DFT results

Calculations on YZnAl4 (Cmcm, orthorhombic) with DFT-r2SCAN yield an Y 4d PDOS at EF (states/eV/Y atom) of 0.66, a Zn 3d PDOS at EF (states/eV/Zn atom) of 0.017 and an Al 3p PDOS at EF (states/eV/Al atom) of 0.23.